| formula | case | method | remark | CBM depth below vacuum [eV] |
|---|---|---|---|---|
| WSeTe | freestanding sheet, +2.4% in-plane biaxial strain | DFT (r2SCAN) | doubtful | 4.4 |
| MnBi2Te4 | sheet, +1% biaxial strain in its plane | RPBE | - | 4.1 |
| SnPtS₂Se₂ | freestanding sheet | optB88-vdW | - | 5.0 |
| HfTiS2Se2 | sheet | DFT (r2SCAN) | - | 5.5 |
| TiSnS4 | sheet, on the lattice of ZrSnS4 | hybrid DFT (HSE06) | - | 6.2 |
| AuHO₂ | freestanding sheet, uniaxially strained by -0.75% along a shortest lattice vector | DFT (PBE) | doubtful | 4.9 |
| GeSe | sheet, +1.5% uniaxial strain along a shortest lattice vector | hybrid DFT (HSE06) | - | 3.3 |
| Bi₂SbAsSe₃Te₃ | freestanding sheet, +2% in-plane biaxial strain | r2SCAN+SOC | doubtful | 5.3 |
| ordered W₀.₅Mo₀.₅S₂ | freestanding sheet, -1.5% in-plane biaxial strain | LDA+SOC | - | 4.3 |
| GeSSe | freestanding sheet, using the SnSSe cell parameters | DFT (PBE) | doubtful | 6.2 |
| In2PCl2I | sheet | DFT (PBEsol) | - | 5.1 |
| SnPt₂S₆ | freestanding sheet | DFT (PBE) | - | 4.5 |
| ZrSnS4 | sheet, on the lattice of ZrSnSe4 | DFT (PBE) | - | 6.3 |
| HfSSe | freestanding sheet, uniaxially strained by +3.2% along a shortest lattice vector | HSE06@PBE | doubtful | 4.5 |
| cadmium(II) iodide | freestanding sheet | WC | - | 4.0 |
| SnZnS₂ | freestanding sheet | DFT (r2SCAN) | doubtful | 4.7 |